Calculated properties

Compound; System; Theory; Remark; Calculated energy gap (counting any defect levels) [eV]
Y-doped wurtzite AlN with Y on 8.33% of cation sites; (0001) film, biaxial strain ε = +3%, one quasi-random cation arrangement in an Al₄₄Y₄N₄₈ cell; HSE06 on r2SCAN+rVV10 geometries; this method missed its lab check; 4.6
cerium-doped Hf₀.₅Zr₀.₅O₂, orthorhombic, space group Pbcn (No. 60), 6.25% cation-site doping; Hf₁₅Zr₁₅Ce₂O₆₄ SQS supercell, one configuration, matched to the polar phase's (001) plane at -2% biaxial strain, own lowest-energy orientation; r²SCAN; not checked against measurements; 2.5
polar orthorhombic (Pca21) HfO2 with Mg on 3.12% of the cation sites and compensating vacancies on 1.56% of the O sites; (001) film at +3% biaxial strain, one quasi-random Hf31MgO63 cell; HSE06 on r2SCAN+rVV10 geometries; not checked against measurements; 5.4
Ti-doped tetragonal HfO₂ (P42/nmc) with 6.25% of the cation sites substituted; zero external stress, random alloy modelled by one Hf₃₀Ti₂O₆₄ SQS; LDA; not checked against measurements; 3.4
strontium-doped ZrO₂, monoclinic P21/c polymorph, 6.25% cation-site substitution, 3.12% of O sites vacant as compensation; Zr₃₀Sr₂O₆₂ SQS supercell, one configuration, matched to the polar phase's (001) plane at -2% biaxial strain, own lowest-energy orientation; r2SCAN+rVV10; not checked against measurements; 3.9
monoclinic Hf₀.₂₅Zr₀.₇₅O₂ (P21/c) with uncompensated O vacancies on 1.56% of O sites; zero external stress, random alloy modelled by one Zr₂₄Hf₈O₆₃ SQS; HSE06 on r2SCAN+rVV10 geometries; not checked against measurements; 2.3
tetragonal (P42/nmc) Hf0.5Zr0.5O2 with Sr on 6.25% of the cation sites and compensating vacancies on 3.12% of the O sites; clamped to the polar phase's (001) plane at 0% biaxial strain, in its own lowest orientation, one quasi-random Hf15Zr15Sr2O62 cell; HSE06 on r2SCAN+rVV10 geometries; "not checked against measurements; the tetragonal cell is distorted, and is tetragonal only on average"; 5.6
zinc blende Al0.67Sc0.33N with Ti on 12.5% of the cation sites and compensating vacancies on 4.17% of the cation sites; stress-free, one quasi-random Al24Sc16Ti6N48 cell; GGA-PBEsol; the same calculation in HSE06 missed its lab check; 1.4